Calculated properties

Compound; Space group; Theory; Remark; Excess enthalpy over a mechanical mixture of C2/c Ti5O and C2/c Ti5N [meV/atom]
NOTi10; #2; HSE12; doubtful: it includes the strain energy of another functional's geometry; -3.811